Computed values

Compound & Symmetry & Functional & Result \\
\hline
oxide argyrodite Li$_6$O(PO$_4$)Br & - & HSE06 & high-frequency relative permittivity 2.70; optical refractive index 1.64; birefringence magnitude 0.000; optical reflectivity at photon energies below E$_g$ 0.059; α$_e$ 12.2 Å³ per formula unit \\
BaAg2CrS4 & I222 & HSE06 & high-frequency relative permittivity 7.43; optical refractive index 2.73; birefringence magnitude 0.200; optical reflectivity at photon energies below E$_g$ 0.215; α$_e$ 30.5 Å³ per formula unit \\
Fe$_2$V$_2$O$_7$ & C2/m & r²SCAN+U and HSE06 & high-frequency relative permittivity 5.42; ε$_{ion}$ 35.2; optical refractive index 2.33; birefringence magnitude 0.125; optical reflectivity at photon energies below E$_g$ 0.159; α$_e$ 19.2 Å³ per formula unit \\
ErCuW$_2$O$_8$ & P$\bar{1}$ & r²SCAN & high-frequency relative permittivity 5.15; ε$_{ion}$ 12.8; optical refractive index 2.27; birefringence magnitude 0.367; optical reflectivity at photon energies below E$_g$ 0.151; α$_e$ 21.0 Å³ per formula unit \\